First-principles data

| Crystal | System | Method | Remark | Initial-state contribution to the O 1s binding energy shift from the average over O atoms in the defect-free film [eV] | Initial-state contribution to the O 1s binding energy shift, referenced to the same atom with no defect present [eV] |
|---|---|---|---|---|---|
| a-InGaO (In:Ga = 1:5) | O atom (bonded to 3 Ga; 2.91 Å from the defect) at an O vacancy holding two H (charge +2; as one H on metal and a hydroxyl; the missing O was bonded to 3 Ga; nearest metals Ga at 1.9 Å, Ga at 1.9 Å, Ga at 3.1 Å, Ga at 3.8 Å and Ga at 3.9 Å) | r²SCAN | not checked against measurements; a learned potential made the glass; without the cell's charged background, about 0.2 eV higher per unit of positive charge; with the core hole its sign may differ | 0.30 | 0.29 |
| amorphous multicomponent oxide with In, Ga and Zn cations in a mole ratio of 2:1:2 | O atom (neighbours Ga at 1.91 Å (which has 4 O), Zn at 2.02 Å (4 O), Zn at 2.15 Å (4 O), In at 2.18 Å (5 O); 2.38 Å from the defect) at an O vacancy (charge +2; the missing O was bonded to 1 In, 1 Ga and 2 Zn; nearest metals Ga at 2.1 Å, Zn at 2.4 Å, In at 2.6 Å, Zn at 2.8 Å and In at 3.1 Å) | r²SCAN | not checked against measurements; a learned potential made the glass; includes a lasting rearrangement of the glass; without the cell's charged background, about 0.2 eV higher per unit of positive charge; with the core hole its sign may differ | 1.15 | 0.82 |
| amorphous multicomponent oxide with In, Ga and Zn cations in a mole ratio of 2:3:1 | O atom (bonded to 3 In; 3.07 Å from the defect) at interstitial H (charge -1; as H on metal; nearest metals In at 2.0 Å, In at 2.0 Å, Ga at 2.6 Å, Zn at 3.2 Å and In at 3.3 Å) | r²SCAN | not checked against measurements; a learned potential made the glass; usually not the lowest form at this charge; without the cell's charged background, about 0.2 eV higher per unit of positive charge; with the core hole its sign may differ | -0.50 | -0.10 |
| amorphous multicomponent oxide with In, Ga and Zn cations in a mole ratio of 10:1:1 | O atom (neighbours In at 2.16 Å (which has 6 O), In at 2.16 Å (6 O), In at 2.18 Å (6 O), In at 2.19 Å (5 O); 3.65 Å from the defect) at an O vacancy (charge +2; the missing O was bonded to 2 In and 1 Ga; nearest metals Ga at 2.1 Å, In at 2.4 Å, In at 2.4 Å, Zn at 2.9 Å and In at 3.5 Å) | r²SCAN | not checked against measurements; a learned potential made the glass; without the cell's charged background, about 0.2 eV higher per unit of positive charge; with the core hole its sign may differ | -0.22 | -0.56 |
| amorphous multicomponent oxide with In, Ga and Zn cations in a mole ratio of 3:1:2 | O atom (bonded to 3 In and 1 Zn; to 4 In and 1 Zn without the defect; 3.67 Å from the defect) at interstitial H (charge +1; as a hydroxyl; nearest metals Ga at 2.3 Å, In at 2.7 Å, In at 2.7 Å, In at 2.9 Å and In at 2.9 Å) | r²SCAN | not checked against measurements; a learned potential made the glass; includes a lasting rearrangement of the glass; without the cell's charged background, about 0.2 eV higher per unit of positive charge; with the core hole its sign may differ | -0.43 | -0.09 |
| amorphous multicomponent oxide with In, Ga and Zn cations in a mole ratio of 5:1:3 | O atom (neighbours Zn at 1.93 Å (which has 4 O), Zn at 1.98 Å (4 O), Zn at 2.00 Å (4 O), In at 2.35 Å (5 O); 3.05 Å from the defect) at an O vacancy holding one H (charge +1; as H on metal; the missing O was bonded to 3 In and 1 Zn; nearest metals Zn at 1.9 Å, In at 2.1 Å, In at 2.2 Å, In at 2.8 Å and Zn at 3.0 Å) | r²SCAN | not checked against measurements; a learned potential made the glass; without the cell's charged background, about 0.2 eV higher per unit of positive charge; with the core hole its sign may differ | -0.24 | 0.32 |
| a-InGaO (In:Ga = 2:1) | O atom (bonded to 1 In and 2 Ga; to 2 In and 2 Ga without the defect; 2.98 Å from the defect) at interstitial H (charge -1; as a hydroxyl; nearest metals In at 2.8 Å, In at 2.9 Å, Ga at 2.9 Å, In at 3.0 Å and In at 3.1 Å) | r²SCAN | not checked against measurements; a learned potential made the glass; metals trap two of the electrons, and in HSE06 such forms are almost never as stable as charge +1; includes a lasting rearrangement of the glass; without the cell's charged background, about 0.2 eV higher per unit of positive charge; with the core hole its sign may differ | -0.25 | -0.52 |
| amorphous multicomponent oxide with In, Ga and Zn cations in a mole ratio of 1:3:6 | O atom (bonded to 1 In and 3 Zn; 2.70 Å from the defect) at an O vacancy (charge 0; the missing O was bonded to 3 In and 1 Zn; nearest metals In at 2.0 Å, Zn at 2.4 Å, In at 2.5 Å, In at 2.5 Å and In at 3.0 Å) | r²SCAN | not checked against measurements; a learned potential made the glass; it may ionize in a larger cell; with the core hole its sign may differ | 0.57 | 0.29 |
| amorphous multicomponent oxide with In, Ga and Zn cations in a mole ratio of 3:2:1 | O atom (bonded to 2 In, 1 Ga and 1 Zn; to 1 In, 1 Ga and 1 Zn without the defect; 2.43 Å from the defect) at interstitial H (charge -1; as H on metal; nearest metals In at 1.9 Å, In at 1.9 Å, Zn at 2.3 Å, In at 2.7 Å and Ga at 3.3 Å) | r²SCAN | not checked against measurements; a learned potential made the glass; usually not the lowest form at this charge; without the cell's charged background, about 0.2 eV higher per unit of positive charge; with the core hole its sign may differ | 0.56 | 0.17 |
| non-crystalline InGaZnO₄ formed by cooling at 3 kelvin per picosecond | O atom (bonded to 1 In, 2 Ga and 1 Zn; to 1 In, 1 Ga and 1 Zn without the defect; 3.62 Å from the defect) at an O vacancy holding one H (charge -1; as H on metal; the missing O was bonded to 1 In, 1 Ga and 2 Zn; nearest metals Zn at 1.3 Å, Ga at 1.9 Å, Zn at 1.9 Å, In at 2.6 Å and Ga at 3.2 Å) | r²SCAN | not checked against measurements; a learned potential made the glass; it may ionize in a larger cell; metals trap two of the electrons, and in HSE06 such forms are almost never as stable as charge +1; without the cell's charged background, about 0.2 eV higher per unit of positive charge; with the core hole its sign may differ | 0.38 | 0.11 |
| amorphous Ga-Zn oxide (Ga:Zn = 5:1) | O atom (bonded to 3 Ga; 3.54 Å from the defect) at interstitial H (charge -1; as a hydroxyl; nearest metals Ga at 2.3 Å, Ga at 2.4 Å, Ga at 2.4 Å, Zn at 2.7 Å and Ga at 3.1 Å) | r²SCAN | not checked against measurements; a learned potential made the glass; metals trap two of the electrons; includes a lasting rearrangement of the glass; without the cell's charged background, about 0.2 eV higher per unit of positive charge; with the core hole its sign may differ | -0.43 | -0.21 |
| a-GaZnO (Ga:Zn = 2:1) | O atom (bonded to 1 Ga and 2 Zn; 3.58 Å from the defect) at interstitial H (charge +1; as a hydroxyl; nearest metals Ga at 2.4 Å, Zn at 2.4 Å, Ga at 2.6 Å, Ga at 3.1 Å and Ga at 3.3 Å) | r²SCAN | not checked against measurements; a learned potential made the glass; without the cell's charged background, about 0.2 eV higher per unit of positive charge; with the core hole its sign may differ | -0.20 | 0.14 |